Calculated properties

| Formula | Case | Functional | Remark | Result |
|---|---|---|---|---|
| dried amorphous SiO2 with 1.4 × 10¹⁴ free OH/cm² and strained, exposed surface Si | reaction O-H* + RuCp2 → O-Ru(C5H5)* + CpH (RuCp2 = bis(cyclopentadienyl)ruthenium), simulation cell cross-section 1.45 nm² | rev-vdW-DF2//r²SCAN+rVV10 | not checked against measurements; one patch of a glass that a learned potential made; the slab has a lower form | ΔE_rxn (separated reactants → adsorbed products) 0.40 eV; reaction energy from the separated reactants to the separated products 1.96 eV; product desorption energy 1.56 eV |
| clean TiN(100) surface | reaction Ru(EtCp)(NC4H4) → C11H12NRu* + H* (by C-H scission, on the surface's metal atoms; Ru(EtCp)(NC4H4) = (ethylcyclopentadienyl)(pyrrolyl)ruthenium) at a full inhibitor layer of acetic acid (bound by AcOH → C2H3O2* + ½ H2; 5.6 per nm²), less one molecule per cell,, A = 1.78 nm², P = 10 Pa | transition-state theory on rev-vdW-DF2//r²SCAN+rVV10 | not checked against measurements; from a constrained structure, not a true saddle; its electronic state is in doubt; with estimated vibrations | Arrhenius activation energy for reaction from the adsorbed state (250 °C) 1.64 eV; log10 of the first-order rate constant for reaction of the adsorbed species, in s⁻¹, at 250 °C -2.7 |